First-principles data

La3Pd5 (Cmcm, #63) | DFT (r2SCAN) | E_form: -0.84 eV atom⁻¹
Sc5Bi4Te (I4/m, #87) | r²SCAN+rVV10 | E_form: -0.96 eV atom⁻¹
ScCrVSe4 (Cm) | DFT (r2SCAN) | E_form: -1.29 eV atom⁻¹
Cr3Si-type Mo3Pt | DFT (r2SCAN) | E_form: -0.11 eV atom⁻¹
LuMoO4 (C2/c) | hybrid DFT (HSE06) | E_form: -2.71 eV atom⁻¹
Sb4Te3Se3 (R3m, #160) | r²SCAN+D4 | E_form: -0.21 eV atom⁻¹
Ca2GdRuO6 (P21/c) | DFT (r2SCAN) | E_form: -2.68 eV atom⁻¹
Bi2SnSe4 (R-3m) | rev-vdW-DF2 | E_form: -0.41 eV atom⁻¹
chalcopyrite CuAlSe2 (I-42d, #122) | HSE06+D3 | E_form: -0.76 eV atom⁻¹
Th5Sn4 (P63/mcm, #193) | r²SCAN+rVV10 | E_form: -0.69 eV atom⁻¹
W3Mo4 (I4/mmm, #139) | DFT (r2SCAN) | E_form: 0.00 eV atom⁻¹
YAlSe3 (P21/c, #14) | hybrid DFT (HSE06) | E_form: -1.52 eV atom⁻¹
AgZn2AlS4 (I-42m, #121) | hybrid DFT (HSE06) | E_form: -0.93 eV atom⁻¹
Ti3TaC (C2/m, #12) | DFT (r2SCAN) | E_form: -0.35 eV atom⁻¹
Zr5CuSb3 (P63/mcm, #193) | DFT (r2SCAN) | E_form: -0.78 eV atom⁻¹
Ti6GaSb (Pm-3, #200) | DFT (r2SCAN) | E_form: -0.38 eV atom⁻¹